First-principles data

Within PBE0-D3(BJ)/SMD//B3LYP-D4, the aqueous cleavage of the Ge-O bond of Ge(OH)F2-OGe(OH)3 (a cluster model of GeO2) by F⁻ (3 further explicit waters, etchant at 1 mol/L, associative path) (remark: this method missed its lab check; the change with temperature is unreliable) is found to have a log10(k_Eyring/s⁻¹) per bond at 80 °C with 1 mol/L etchant of 8.9.
the aqueous cleavage of the Hf-O bond of Hf(OH)3-OTi(OH)3 (a cluster model of doped or mixed HfO2) by H2O2 (keeping its O-O bond) (3 additional explicit H₂O, etchant at 1 mol L⁻¹, path starting with binding of the new group at the metal center) was studied in PBE0-D3(BJ)/SMD//B3LYP-D4 (remark: this method missed its lab check; the change with temperature is unreliable; the metal has fewer neighbors than in many solids, so may react far more easily than its film; the metal may hold too few waters; ωB97M-V's barriers on metals are below measured ones; forms with a further bridge, which can be much lower, were left out), where its log10(k_Eyring/s⁻¹) per bond at 80 °C with 1 mol/L etchant equals 3.3.
the aqueous cleavage of the Si-Si bond of SiH(GeH3)(SiH3)-SiH3 (a cluster model of SiGe) by HF2⁻ (3 further explicit waters, etchant at 1 mol/L, associative path) was studied in PBE0-D3(BJ)/SMD//B3LYP-D4 (remark: this method missed its lab check; the change with temperature is unreliable), where its log10(k_Eyring/s⁻¹) per bond at 80 °C with 1 mol/L etchant equals -7.8.
Within PBE0-D3(BJ)/SMD//B3LYP-D4, Si-H bond oxidation by H2SO5 in aqueous solution (Si cluster model Si(SiH3)3-H) (3 more explicit waters, c(etchant) = 1 mol/L, etchant preassembled, oxidation in one step) (remark: this method missed its lab check; the change with temperature is unreliable; B3LYP-D4 and ωB97M-V disagree, so the saddle may be misplaced) is found to have a lg(k/s⁻¹) per bond from Eyring theory at 80 °C and c(preassociated etchant) = 1 mol/L of -4.5 and a lg(k/s⁻¹) per bond from Eyring theory at 130 °C and c(preassociated etchant) = 1 mol/L of -3.4.
the aqueous cleavage of the Si-O bond of Si(OH)3-OSi(OH)F2 (a cluster model of SiO2) by HF with H3O⁺ (3 further explicit waters, etchant at 1 mol/L, its parts already together, associative path) was studied in r2SCAN-D4/SMD//B3LYP-D4 (remark: this method missed its lab check; the change with temperature is unreliable), where its lg(k/s⁻¹) per bond from Eyring theory at 80 °C and c(preassociated etchant) = 1 mol/L equals 3.2.
Within DLPNO-CCSD(T)/CBS//B3LYP-D4 plus ωB97M-V/SMD solvation, the aqueous GeF3-SiH3 + HF reaction (Ge–Si cleavage, SiGe cluster model) (associative pathway, 3 additional explicit waters, etchant concentration 1 mol/L) (remark: this method missed its lab check; the change with temperature is unreliable; ωB97M-V's barriers for Ge and SiGe are far above those from measured etch rates) is found to have a log10(k_Eyring/s⁻¹) per bond at 80 °C with 1 mol/L etchant of -19.9.
Within ωB97M-V/C-PCM//B3LYP-D4, the aqueous cleavage of the Si-Si bond of Si(SiH3)(PH2)(OH)-SiH3 (a cluster model of silicon with phosphorus) by OH⁻ (associative pathway, 3 additional explicit waters, etchant concentration 1 mol/L) (remark: this method missed its lab check; the change with temperature is unreliable) is found to have a log10(k_Eyring/s⁻¹) per bond at 80 °C with 1 mol/L etchant of 4.4.
Within ωB97M-V/C-PCM//B3LYP-D4, the aqueous cleavage of the Si-C bond of Si(OH)3-CH2CH2SiH3 (a cluster model of SiC or SiCO) by F⁻ (3 further explicit waters, etchant at 1 mol/L, associative path) (remark: this method missed its lab check; the change with temperature is unreliable) is found to have a log10(k_Eyring/s⁻¹) per bond at 80 °C with 1 mol/L etchant of -12.8.